Simulation summary

crystal; system; method; remark; relative potential energy (reference: substrate at rest, projectile far from the surface) [eV]
fluorine-terminated silicon (100) in the 2×1 reconstruction (one F at each end of every dimer); one impact of a neutral 50 eV Ar atom, incident at 55° from the normal, on a line that passes 1.84 Å from F 1.5 Å above the top and 1.23 Å from F 1.5 Å above the top, slab at 0 K, at the moment of the greatest force on the projectile; r2SCAN+rVV10 on r2SCAN geometries; "not checked against measurements; one trajectory, not a mean"; 12.01
(101) surface of α-cristobalite SiO2 with a single-silanol density of 4.9 per nm²; one impact of a neutral 25 eV Ar atom, incident along the normal, aimed at a point 0.1 Å from the highest Si atom, on a line that passes 0.87 Å from O at the top and 1.68 Å from H 0.1 Å above the top, slab at 0 K, at the moment of the greatest force on the projectile; PBEsol on r2SCAN geometries; "not checked against measurements; one trajectory, not a mean"; 6.25
pristine (-111) facet of m-HfO2; one impact of a neutral 50 eV Ar atom, incident at 55° from the normal, on a line that passes 1.49 Å from O 0.6 Å below the top and 0.70 Å from Hf 0.9 Å below the top, slab at 0 K, at the moment of the greatest force on the projectile; r2SCAN; "not checked against measurements; one trajectory, not a mean"; 26.49
Mo(110), with half a layer of O in threefold hollows (2×1); one impact of a neutral 50 eV Ar atom, incident along the normal, aimed at a point 0.1 Å from the middle of the widest gap between the top atoms, on a line that passes 1.57 Å from Mo 0.1 Å below the top and 1.60 Å from Mo 0.1 Å below the top, slab at 0 K, at the moment of the greatest force on the projectile; RPBE on r2SCAN geometries; "not checked against measurements; one trajectory, not a mean"; 30.53